Relaxed structures from a DFT study of interstitial H near the interface of Al2O3 on 4H-SiC(0001)

They can include metastable forms and reference structures, such as a clean host or a free molecule. Learned potentials proposed many of the starting structures, and made any amorphous part.

A periodic cell (Al100C150H9O162Si150, net moment 1 μB), relaxed in HSE06:
571
Lattice="10.6706 11.0892 0 -11.5242 11.0892 0 0.2194 0.2714 24.2736" pbc="T T T"
C 5.581 9.642 0.133
C -3.359 11.874 0.128
C 7.745 11.88 0.122
C -7.256 15.495 0.148
C -0.782 3.072 0.228
C -3.794 3.735 0.22
C -4.622 6.644 0.232
C 3.402 7.495 0.212
C 0.421 8.197 0.207
C -5.521 9.614 0.188
C 2.568 10.474 0.225
C -1.209 14.161 0.226
C -4.221 14.82 0.216
C 3.846 15.518 0.184
C -5.037 17.724 0.193
C 0.006 19.282 0.216
C -2.837 19.994 0.21
C 0.051 0.082 0.285
C -7.677 7.505 0.283
C -2.431 8.9 0.256
C -8.518 10.466 0.276
C -0.384 11.17 0.288
C -6.36 12.59 0.322
C 4.737 12.601 0.318
C 2.204 2.322 0.371
C 1.28 5.221 0.368
C -1.647 5.966 0.433
C 1.778 13.415 0.37
C 0.856 16.313 0.371
C -2.071 17.055 0.431
Si 4.725 6.164 0.7
Si 6.896 8.396 0.724
Si -2.499 2.511 0.797
Si -6.367 6.18 0.774
Si -4.213 8.389 0.798
Si 3.903 9.203 0.824
Si 8.994 10.67 0.849
Si -5.049 11.341 0.811
Si 6.05 11.349 0.792
Si -2.928 13.598 0.796
Si -5.927 14.344 0.842
Si 0.45 1.829 0.887
Si -3.375 5.437 0.909
Si 1.69 7.002 0.856
Si -7.186 9.198 0.909
Si -10.231 9.888 0.886
Si 0.864 9.889 0.875
Si -2.108 10.669 0.859
Si 0.022 12.919 0.884
Si 5.171 14.35 0.851
Si -3.802 16.525 0.897
Si 1.271 18.09 0.876
Si 2.629 4.041 0.997
Si -1.195 7.689 0.992
Si -8.044 12.149 0.988
Si 3.053 12.145 0.974
Si 2.2 15.131 1.004
Si -1.62 18.778 0.986
Si -0.4 4.728 1.058
Si -0.826 15.818 1.058
C -2.504 2.512 2.729
C -6.368 6.215 2.711
C 4.716 6.157 2.65
Si 5.189 7.937 2.656
C -4.197 8.428 2.717
C 6.964 8.447 2.657
C 3.853 9.223 2.717
C -5.062 11.375 2.729
C 6.036 11.371 2.722
C -2.931 13.602 2.728
C 0.485 1.795 2.781
C 2.612 4.016 2.847
C -3.371 5.461 2.794
C 1.75 6.96 2.77
C -1.221 7.697 2.846
C -7.213 9.195 2.782
C -10.189 9.916 2.778
C 0.909 9.915 2.772
C -2.082 10.658 2.758
C 9.019 10.66 2.752
C -8.059 12.138 2.831
C 3.04 12.133 2.823
C 0.058 12.883 2.779
C -5.928 14.348 2.751
C 5.17 14.347 2.755
C -3.802 16.555 2.789
C 1.318 18.046 2.78
C -1.648 18.786 2.843
C -0.384 4.733 2.889
C 2.184 15.104 2.85
C -0.814 15.821 2.889
Si -1.233 1.293 3.393
Si -2.106 4.225 3.435
Si -5.085 4.986 3.391
Si 3.044 5.75 3.413
Si -2.942 7.194 3.409
Si -5.917 7.938 3.36
Si -8.916 8.682 3.413
Si 2.186 8.683 3.405
Si -0.802 9.433 3.416
Si -3.787 10.152 3.379
Si 7.315 10.153 3.374
Si -6.759 10.901 3.416
Si 4.339 10.894 3.406
Si -9.774 11.638 3.42
Si 1.324 11.636 3.416
Si -1.661 12.383 3.394
Si -4.639 13.107 3.365
Si 6.459 13.105 3.366
Si -7.617 13.87 3.435
Si 3.479 13.865 3.433
Si -2.537 15.316 3.434
Si -5.514 16.075 3.386
Si 2.615 16.838 3.418
Si -3.368 18.286 3.406
Si -1.231 20.521 3.417
Si 0.906 3.502 3.461
Si 0.058 6.471 3.461
Si 0.477 14.59 3.462
Si -0.372 17.559 3.462
H 5.144 7.949 4.464
C -1.231 1.293 5.295
C 0.91 3.503 5.337
C -2.093 4.237 5.32
C 3.048 5.739 5.313
C 0.059 6.466 5.337
C -2.941 7.203 5.301
C -5.923 7.941 5.27
C -8.912 8.68 5.305
C 2.193 8.682 5.307
C -0.801 9.433 5.305
C 7.305 10.148 5.281
C -3.79 10.155 5.279
C -6.774 10.9 5.301
C 4.322 10.891 5.301
C -9.768 11.637 5.308
C 1.328 11.638 5.306
C -1.659 12.385 5.295
C -4.647 13.113 5.275
C 6.451 13.108 5.275
C -7.626 13.86 5.319
C 3.471 13.858 5.317
C 0.48 14.592 5.337
C -2.525 15.33 5.32
C -5.513 16.086 5.292
C 5.59 16.077 5.289
C 2.614 16.824 5.31
C -0.374 17.555 5.338
C -3.376 18.298 5.303
C -1.229 20.521 5.306
C 5.168 7.945 5.549
Si 0.477 1.776 5.937
Si 2.618 4.005 5.941
Si -0.379 4.736 5.945
Si -3.372 5.479 5.924
Si 1.765 6.96 5.95
Si -1.233 7.705 5.928
Si -4.222 8.435 5.917
Si -7.201 9.172 5.921
Si 0.906 9.913 5.932
Si -2.089 10.659 5.918
Si 9.01 10.658 5.92
Si -5.068 11.387 5.913
Si 6.029 11.384 5.916
Si -8.058 12.13 5.926
Si 3.038 12.13 5.926
Si 0.049 12.866 5.937
Si -2.949 13.606 5.927
Si 8.149 13.603 5.927
Si -5.915 14.353 5.921
Si 5.183 14.351 5.919
Si 2.19 15.094 5.938
Si -0.81 15.825 5.945
Si -3.802 16.572 5.928
Si 4.322 17.313 5.924
Si 1.334 18.047 5.945
Si -1.661 18.795 5.93
Si 0.48 21 5.932
Si 4.739 6.192 5.994
Si 6.906 8.446 5.984
Si 3.868 9.199 5.995
C 0.482 1.775 7.82
C 2.617 4.002 7.828
C -0.378 4.736 7.827
C -3.361 5.486 7.804
C 1.762 6.951 7.835
C -1.231 7.707 7.805
C -4.225 8.436 7.804
C -7.207 9.174 7.816
C 0.91 9.906 7.819
C -2.091 10.66 7.803
C 9.008 10.659 7.808
C -5.078 11.384 7.798
C 6.019 11.383 7.804
C -8.059 12.133 7.809
C 3.037 12.133 7.811
C 0.054 12.865 7.821
C -2.953 13.607 7.816
C 8.145 13.606 7.815
C -5.912 14.357 7.811
C 5.186 14.357 7.806
C 2.19 15.092 7.822
C -0.807 15.825 7.827
C -3.79 16.577 7.811
C 4.323 17.313 7.812
C 1.334 18.038 7.828
C -1.659 18.797 7.808
C 0.483 20.993 7.816
C 4.744 6.207 7.866
C 6.887 8.441 7.855
C 3.876 9.189 7.871
Si -0.814 3.002 8.435
Si -1.658 5.988 8.443
Si -2.52 8.933 8.437
Si -0.376 11.133 8.435
Si -3.385 11.878 8.439
Si 7.714 11.878 8.442
Si -6.346 12.627 8.425
Si 4.75 12.63 8.426
Si -9.332 13.364 8.449
Si 1.766 13.368 8.447
Si -1.242 14.091 8.436
Si 3.902 15.585 8.438
Si -2.084 17.077 8.447
Si -0.8 22.222 8.435
Si 1.33 5.224 8.465
Si -4.637 6.71 8.452
Si 3.461 7.45 8.482
Si 0.474 8.179 8.455
Si -5.501 9.661 8.456
Si 5.598 9.668 8.485
Si -8.486 10.413 8.451
Si 2.601 10.424 8.479
Si -4.211 14.866 8.459
Si 6.888 14.867 8.454
Si -7.199 15.573 8.466
Si 0.904 16.314 8.459
Si -5.061 17.796 8.48
Si 3.04 18.539 8.453
Si 0.049 19.266 8.451
Si -2.935 20.025 8.463
C -0.827 2.988 10.313
C -1.641 6.005 10.314
C -4.631 6.706 10.335
C 0.482 8.167 10.349
C -2.526 8.941 10.313
C 8.58 8.942 10.334
C -0.372 11.119 10.317
C -3.409 11.873 10.334
C 7.691 11.873 10.338
C -6.347 12.641 10.296
C 4.749 12.644 10.298
C -1.255 14.077 10.314
C 3.904 15.58 10.331
C -2.067 17.094 10.318
C 3.029 18.534 10.349
C 0.058 19.253 10.344
C -0.795 22.207 10.317
C 1.328 5.207 10.371
C 3.454 7.446 10.374
C -5.513 9.654 10.36
C 5.586 9.659 10.385
C -8.487 10.427 10.356
C 2.603 10.434 10.377
C -9.326 13.37 10.358
C 1.771 13.374 10.357
C -4.201 14.89 10.374
C 6.898 14.891 10.368
C -7.197 15.572 10.354
C 0.902 16.296 10.364
C -5.057 17.793 10.36
Si 0.474 1.763 10.898
Si -0.412 4.727 10.94
Si -2.102 10.659 10.904
Si 9.001 10.661 10.911
Si 0.046 12.854 10.898
Si -2.971 13.593 10.898
Si 8.129 13.596 10.897
Si -5.899 14.353 10.927
Si 5.199 14.36 10.916
Si 2.201 15.097 10.944
Si -0.836 15.816 10.939
Si 4.338 17.311 10.939
Si 0.481 20.972 10.95
Si 2.624 4.002 10.956
Si -3.311 5.548 11.031
Si 4.763 6.218 10.96
Si 1.748 6.922 10.977
Si -1.243 7.727 10.959
Si -4.224 8.423 10.992
Si 6.878 8.424 11.01
Si -7.221 9.167 10.954
Si 3.874 9.172 10.971
Si 0.901 9.886 10.96
Si -5.123 11.382 10.976
Si 5.977 11.39 10.987
Si -8.034 12.157 10.958
Si 3.061 12.165 10.966
Si -3.734 16.632 11.042
Si 1.328 18.011 10.964
Si -1.662 18.814 10.967
H 0.497 1.719 12.372
H 0.071 12.807 12.373
H 4.309 17.284 12.429
O -0.529 4.661 12.521
H 4.731 6.188 12.45
O -2.024 10.74 12.537
O 9.079 10.742 12.543
O -0.946 15.749 12.521
O 2.778 4.018 12.636
O 1.828 6.877 12.639
O -1.354 7.905 12.611
O -4.188 8.29 12.589
O 6.918 8.286 12.607
O -7.347 9.258 12.605
O 3.752 9.27 12.622
O 0.879 9.685 12.602
O -5.352 11.428 12.604
O 5.748 11.451 12.617
O -7.888 12.251 12.635
O 3.21 12.264 12.642
O -3.091 13.532 12.559
O 8.012 13.536 12.558
O -5.906 14.282 12.598
O 5.194 14.291 12.588
O 2.363 15.116 12.624
O 1.411 17.965 12.627
O -1.769 18.987 12.619
O 0.46 20.771 12.593
O -3.103 5.72 12.658
O -3.512 16.796 12.67
Al -2.988 7.431 13.55
Al -6.853 10.83 13.471
Al 4.24 10.846 13.481
Al 3.612 14.015 13.549
Al -7.498 14.001 13.558
Al -3.399 18.519 13.559
Al -1.734 4.095 13.663
Al 2.006 8.494 13.68
Al -0.94 9.442 13.687
Al -1.966 12.138 13.746
Al 6.484 13.453 13.746
Al -2.163 15.195 13.659
Al 1.585 19.581 13.669
Al -1.352 20.528 13.688
Al 9.142 12.134 13.752
Al -4.615 13.461 13.757
Al 2.552 5.424 13.936
Al 2.126 16.514 13.928
O -0.765 2.615 14.134
O -1.2 13.707 14.131
O -0.634 11.12 14.414
O 10.483 11.121 14.409
O -3.353 3.775 14.583
O -2.404 8.908 14.613
O -8.379 10.145 14.593
O 2.712 10.145 14.606
O -3.571 12.122 14.6
O 7.535 12.122 14.601
O -6.382 13.051 14.638
O 4.718 13.058 14.636
O -3.779 14.867 14.589
O -2.817 19.999 14.616
O 3.934 4.399 14.731
O 2.872 7.089 14.729
O 3.511 15.492 14.725
O 2.449 18.176 14.721
O 0.473 8.789 14.781
O 0.053 19.867 14.773
Al -10.004 11.049 14.876
Al 1.075 11.039 14.879
O -9.498 12.763 14.885
O 1.581 12.751 14.894
O 1.267 4.551 14.96
O 0.842 15.636 14.954
Al 0.708 2.801 15.058
O -1.325 5.215 15.054
O -5.953 10.476 15.136
O 5.136 10.494 15.148
Al 0.272 13.886 15.057
O -1.75 16.31 15.053
O -3.463 6.821 15.236
O -3.884 17.914 15.239
Al -3.136 5.14 15.719
Al -3.559 16.233 15.723
Al -4.417 11.187 15.778
Al 6.684 11.195 15.779
Al 0.143 5.489 15.98
Al -0.28 16.576 15.977
Al -7.28 9.623 16.062
Al 3.812 9.626 16.072
Al -2.95 8.385 16.217
Al -6.786 12.469 16.243
Al 4.315 12.467 16.24
Al -3.371 19.48 16.219
Al -7.086 15.484 16.418
Al 4.016 15.484 16.412
Al 2.835 7.169 16.486
Al 2.413 18.256 16.478
O -0.137 2.398 16.636
O 0.969 6.898 16.617
Al 0.368 8.625 16.608
O -10.514 10.68 16.621
O 0.57 10.677 16.629
O -0.581 13.49 16.636
O 0.549 17.981 16.617
Al -0.051 19.71 16.6
O -6.571 8.013 16.823
O 4.522 8.015 16.823
O -8.789 8.887 16.84
O -5.301 15.469 16.76
O 5.801 15.469 16.756
O 2.305 8.89 16.86
O -3.735 10.018 16.894
O 7.366 10.022 16.888
O -5.127 12.475 16.892
O 5.973 12.479 16.893
O -7.63 11.125 17.023
O 3.464 11.13 17.035
O -7.477 13.864 17.137
O 3.621 13.866 17.128
O -1.399 8.459 17.154
O -1.818 19.551 17.152
O -2.21 5.072 17.317
O 3.248 5.539 17.266
O -2.636 16.17 17.318
O 2.826 16.628 17.259
Al 0.235 0.951 17.564
O 0.347 4.71 17.637
Al -0.205 12.043 17.561
O -0.08 15.797 17.633
O -3.81 7.451 17.712
Al -4.683 14.041 17.694
Al 6.422 14.044 17.695
O -4.238 18.547 17.709
Al -1.058 3.574 17.751
Al -1.494 14.67 17.752
Al -9.179 10.441 17.856
Al 1.908 10.455 17.86
O -3.002 13.728 18.089
O 8.103 13.724 18.088
Al -5.472 7.787 18.202
Al 5.623 7.788 18.203
Al 1.879 5.168 18.417
Al -2.462 6.481 18.36
O -9.68 12.185 18.381
O 1.405 12.202 18.374
Al 1.452 16.263 18.408
Al -2.882 17.586 18.357
O -1.451 11.239 18.541
O 9.65 11.232 18.529
O 0.572 9.062 18.62
Al -8.248 13.199 18.578
Al 2.845 13.208 18.568
O 0.16 20.156 18.615
Al -3.97 10.317 18.681
Al 7.124 10.32 18.673
O -5.549 9.485 18.891
O 5.54 9.496 18.874
Al -1.204 9.065 18.979
Al -1.621 20.178 18.974
O -0.463 2.617 19.23
O 2.373 3.554 19.203
O -0.905 13.722 19.238
O 1.946 14.65 19.199
O -8.396 9.987 19.345
O -1.286 7.24 19.425
O 2.67 10.026 19.366
Al -2.383 12.56 19.398
Al 8.722 12.553 19.395
O -5.365 14.553 19.361
O 5.735 14.555 19.36
O -1.702 18.339 19.421
O -5.74 6.465 19.516
O 5.36 6.465 19.515
O -4.157 11.905 19.548
O 6.945 11.906 19.544
O -6.923 12.274 19.477
O 4.169 12.287 19.476
O -2.906 9.31 19.617
O 8.187 9.305 19.598
O 1.687 6.432 19.686
Al -6.789 10.467 19.676
Al 4.297 10.475 19.656
O 1.269 17.522 19.681
O -2.97 5.516 19.766
Al 1.777 8.413 19.823
O -3.392 16.615 19.761
Al 1.351 19.51 19.839
Al -4.627 5.121 19.948
Al -5.049 16.212 19.938
Al 1.009 2.836 20.117
Al 0.576 13.935 20.109
Al -5.61 13.141 20.453
Al 5.487 13.144 20.452
O -7.729 8.121 20.623
O 3.399 8.142 20.553
Al -1.678 6.289 20.927
Al -2.092 17.386 20.919
O -1.311 20.813 20.913
O -0.891 9.703 20.97
O -10.008 12.455 21.043
O 1.073 12.468 21.045
Al -6.672 6.889 21.062
Al 4.414 6.897 21.062
O 0.673 4.175 21.197
O -1.92 12.253 21.202
O 9.191 12.259 21.2
O 0.252 15.27 21.198
Al 1.495 5.81 21.431
Al -2.584 9.191 21.416
Al 8.539 9.197 21.39
O -6.591 10.319 21.441
O 4.514 10.329 21.42
Al 1.083 16.896 21.426
O 1.366 9.047 21.508
Al -0.385 11.363 21.498
Al 10.726 11.356 21.495
O 0.937 20.182 21.527
O 3.414 5.467 21.596
O -7.118 13.632 21.604
O 3.987 13.65 21.605
O 2.995 16.559 21.61
O -0.09 6.831 21.74
O -2.825 7.401 21.713
O -0.496 17.93 21.733
O -3.234 18.504 21.706
O -4.656 5.147 21.785
O -4.328 13.431 21.793
O 6.771 13.429 21.791
O -5.073 16.238 21.772
O -5.376 7.873 21.863
O 5.724 7.88 21.852
O -1.858 4.692 22.02
Al -8.072 9.324 22.049
Al 3.024 9.333 22.001
O -3.837 10.359 21.973
O 7.289 10.362 21.952
O -2.279 15.791 22.016
Al -8.551 12.52 22.136
Al 2.546 12.545 22.116
Al -3.275 12.033 22.384
Al 7.834 12.037 22.378
Al -3.446 3.956 22.525
Al -0.014 8.519 22.526
Al -5.351 9.592 22.496
Al 5.767 9.609 22.452
Al -3.87 15.051 22.521
Al -4.63 17.874 22.546
Al -0.416 19.597 22.543
Al -4.216 6.784 22.576
Al -7.601 15.139 22.605
Al 3.515 15.154 22.625
Al -0.264 4.213 22.741
Al -0.687 15.309 22.741
O 2.729 10.967 23
O 3.478 8.015 23.073
O -7.572 8.053 23.147
O -1.746 9.139 23.133
O -8.338 10.954 23.05
O -0.059 11.439 23.149
O -11.129 11.458 23.146
O -2.122 20.25 23.097
O 2.596 2.803 23.189
O 1.223 5.256 23.229
O 2.181 13.906 23.19
O 0.798 16.353 23.231
H -6.168 12.857 23.502
H 4.933 12.87 23.498
H -1.376 6.284 23.619
H -1.801 17.372 23.616
